DFT results

| compound | space group | case | method | remark | ⁹¹Zr anisotropic hyperfine coupling constant b (A∥ = a + 2b) [MHz] |
|---|---|---|---|---|---|
| monoclinic ZrO2 | P21/c | Mg on Zr's site next to Ta on Zr's site, charge 0, spin 1/2, about C1 symmetry, nucleus: Zr with 7 O at 2.03 to 2.27 Å, 2.2 Å from the atom with the most spin | DD-PBE0 on HSE06 geometries | this charge is never the stable one; the isotropic part lacks core polarization | 0.61 |
| ordered Hf₀.₅Zr₀.₅O₂ | Pc, No. 7 | pair made of a tungsten-on-hafnium substitution and a missing hafnium atom, polar orthorhombic phase, Hf and Zr in alternate (001) planes, charge -3, spin 1/2, about C1 symmetry, nucleus: Zr with 7 O at 1.94 to 2.46 Å, 3.87 Å from the atom with the most spin | r2SCAN on HSE06 geometries | hardly checked against measurements for such a metal; the isotropic part lacks core polarization; in a test radical the isotropic part was over 25% off the all-electron value | -0.61 |